Q: What does DFT-r2SCAN give for Zr₄EuCa₃O₁₂ (space group Pm)?
A: The site moments (Eu) is 6.63 μB.

Task: estimate the r2SCAN+rVV10 result for GdKCs₂I₆ (space group Fm3̄m).
Answer: site moments (Gd) 7.00 μB

Q: What does r2SCAN+rVV10 give for U₂AgTl₃Se₆ (space group C2/m)?
A: The site moments (U) is 2.03 μB.

Q: What does r2SCAN+rVV10 give for EuLiK₂Cl₆ (space group Fm3̄m)?
A: The site moments (Eu) is 6.10 μB and the site moments (Cl) is -0.03 μB.